{"compound": "EuSn5I12", "space_group": "C2/m", "method": "r2SCAN+rVV10", "magnitude of the Eu spin magnetic moment with spin-orbit coupling [μB]": 6.89, "total spin magnetization with SOC [μB per formula unit]": 6.98}
{"compound": "HgNpSnCl6", "space_group": "P312", "method": "r2SCAN+rVV10", "magnitude of the Np spin magnetic moment with spin-orbit coupling [μB]": 2.75, "total spin magnetization with SOC [μB per formula unit]": 2.87}
{"compound": "Bi2ZnFeO6", "space_group": "R3", "method": "r2SCAN+U", "magnitude of the Fe spin magnetic moment with spin-orbit coupling [μB]": 3.89}
{"compound": "Cs2PuCl6", "space_group": "P-3m1", "method": "r2SCAN+U", "magnitude of the Pu spin magnetic moment with spin-orbit coupling [μB]": 3.68, "total spin magnetization with SOC [μB per formula unit]": 3.86}
{"compound": "Li2PuMo2O10", "space_group": "P-1", "method": "r2SCAN+U", "magnitude of the Pu spin magnetic moment with spin-orbit coupling [μB]": 1.53, "total spin magnetization with SOC [μB per formula unit]": 1.87}
{"compound": "RaMn2Sb2", "space_group": "I4/mmm", "method": "r2SCAN+rVV10", "magnitude of the Mn spin magnetic moment with spin-orbit coupling [μB]": 4.15}
{"compound": "Mg4IrIn", "space_group": "C2/c", "method": "DFT-r2SCAN", "magnitude of the Ir spin magnetic moment with spin-orbit coupling [μB]": 0.00}
{"compound": "Sr2EuBiO6", "space_group": "R-3", "method": "DFT-r2SCAN", "magnitude of the Eu spin magnetic moment with spin-orbit coupling [μB]": 5.89, "total spin magnetization with SOC [μB per formula unit]": 5.98}
{"compound": "Fr2NiVS4", "space_group": "Fddd", "method": "r2SCAN+rVV10", "magnitude of the Ni spin magnetic moment with spin-orbit coupling [μB]": 0.77}
{"compound": "CuPuBr6", "space_group": "C2/m", "method": "r2SCAN+U+rVV10", "magnitude of the Cu spin magnetic moment with spin-orbit coupling [μB]": 0.47, "magnitude of the Pu spin magnetic moment with spin-orbit coupling [μB]": 3.86, "total spin magnetization with SOC [μB per formula unit]": 2.89}
{"compound": "VPt2Zn", "space_group": "P4/mmm", "method": "DFT-r2SCAN", "magnitude of the V spin magnetic moment with spin-orbit coupling [μB]": 1.52}
{"compound": "Ni8Pt2Si", "space_group": "C2/m", "method": "DFT-r2SCAN", "magnitude of the Pt spin magnetic moment with spin-orbit coupling [μB]": 0.24, "total spin magnetization with SOC [μB per formula unit]": 4.57}